Compound & Space group & Case & Method & Computed E$_{gap}$ [eV] \\
\hline
FeGaSi & F-43m & - & PBEsol+DMFT & 0.0 \\
Ga$_{3}$AlBP$_{5}$ & Imm2 & - & HISS & 1.8 \\
Fe$_{2}$PtPd & P4/mmm & under biaxial strain of +2.4% in the (001) plane, other dimensions fixed & HLE17 & 0.0 \\
CaHfN$_{2}$ & I4$_{1}$/amd & - & DFT (PBEsol) & 0.0 \\